Simulation summary

Within HSE06 with spin-orbit coupling, on the junction's k-mesh, Ca3UO6 (R-3) is found to have a calculated bandgap of the junction crystal including SOC of 3.80 eV.

InCuGeSe4 (I-4) was studied in HSE06 with spin-orbit coupling, on the junction's k-mesh, where its calculated bandgap of the junction crystal including SOC equals 1.63 eV.

Within HSE06 with spin-orbit coupling, on the junction's k-mesh, potassium trithiostannate (K2SnS3) (P-1) is found to have a calculated bandgap of the junction crystal including SOC of 3.38 eV.

Within HSE06 with spin-orbit coupling, on the junction's k-mesh, cesium silver sulfide (CsAg5S3) (Pmma) (plane: (0 1 0), donors: 10, acceptors: 10, bias: 0.3, permittivity: 22.4) is found to have a calculated bandgap of the junction crystal including SOC of 0.86 eV.

Within HSE06 with spin-orbit coupling, on the junction's k-mesh, InGeCl3 (R3c) is found to have a calculated bandgap of the junction crystal including SOC of 4.30 eV.

LiSi2P3 (Cmc21) (donors: 10, acceptors: 10, bias: 0.3) was studied in HSE06 with spin-orbit coupling, on the junction's k-mesh, where its calculated bandgap of the junction crystal including SOC equals 2.11 eV.

Within HSE06 with spin-orbit coupling, on the junction's k-mesh, sodalite-type Mg4P6N12S is found to have a calculated bandgap of the junction crystal including SOC of 6.35 eV.

InCuGeS4 (I-4) was studied in HSE06 with spin-orbit coupling, on the junction's k-mesh, where its calculated bandgap of the junction crystal including SOC equals 2.41 eV.

Within HSE06 with spin-orbit coupling, on the junction's k-mesh, chalcopyrite zinc germanium phosphide (I-42d) (donors: 5, acceptors: 5, bias: 0.7) is found to have a calculated bandgap of the junction crystal including SOC of 1.86 eV.

Within HSE06 with spin-orbit coupling, on the junction's k-mesh, AlSiP (R3m) (plane: (1 0 1), donors: 5, acceptors: 5, bias: 2, permittivity: 27.4) is found to have a calculated bandgap of the junction crystal including SOC of 1.73 eV.

PbMg2GeN4 (Pmn21) was studied in HSE06 with spin-orbit coupling, on the junction's k-mesh, where its calculated bandgap of the junction crystal including SOC equals 1.81 eV.